First-principles data

According to r2SCAN meta-GGA, the (0001) face of trigonal Ti11Pt3B12C4 (P-3m1) has a γ_surf of 1.35 J m-2.
According to r2SCAN meta-GGA, cubic PaCo2Sn (Fm-3m) has a K0 of 143 GPa.
At the derived from HSE06, and from the study of doping limits (r2SCAN+rVV10, against HSE06's band edges) level, monoclinic LiGa5S8 (C2) shows an energy difference between the n-type and p-type doping limits of 1.28 eV.
According to r2SCAN meta-GGA, Bi2Ni2Co6Sn11Te11 (P-1) has an E_f of -0.18 eV per atom.